Calculated properties

R3m InGaZnO4 with 25% of the Zn atoms replaced by Ti (3.1×10²¹ cm⁻³), Ga and Zn ordered into separate layers, periodic C_1h impurity centers in the neutral charge state, lattice vectors from r2SCAN before doping, SOC off by LAK on r²SCAN geometries (remark: not checked against measurements; another form is close in energy, and other methods may prefer it) => doping-induced conduction band edge shift (aligned at the host cores) 0.033 eV, conduction-band-edge spectral weight after doping 97 %, titanium character of the conduction band edge 1.2 %, CBM spin splitting (minority − majority) 0.022 eV